CsKAgSbCl6 (F-43m) | r²SCAN | unit cell dimension a 10.63 angstrom | theoretical density 3.393 g/cc | average nearest-neighbor distance 2.869 angstrom
ordered Sn0.25Ge0.75Se (Pm), -0.75% [010] uniaxial strain | rev-vdW-DF2 | unit cell dimension a 4.447 angstrom | unit cell dimension b 3.934 angstrom | c-axis length 11.20 angstrom | theoretical density 5.529 g/cc | average nearest-neighbor distance 2.615 angstrom | minimum first-shell distance around Ge 2.565 angstrom